{"formula": "La2Te2HF", "sg": "P-6m2", "xc": "PBEsol", "theoretical band gap [eV]": 1.37}